Simulation summary

Q: What does r2SCAN with HSE06 band edges give for $\mathrm{Dy_{Ca}}$ in Ca$_9$CdO$_{10}$ [C2/m] (site 4h at 0 0.3 0.5) (remark: further charges may be stable)?
A: The number of unpaired spins in the +1 charge state (4f electrons not counted) is 0.00 and the number of unpaired spins in the 0 charge state (4f electrons not counted) is 1.

Task: estimate the r2SCAN with HSE06 band edges result for $\mathrm{Er_{Ga}}$ in ordered Ga$_{0.125}$Al$_{0.875}$N [Cm].
Answer: number of unpaired spins in the +1 charge state (4f electrons not counted) 1 and number of unpaired spins in the 0 charge state (4f electrons not counted) 0.00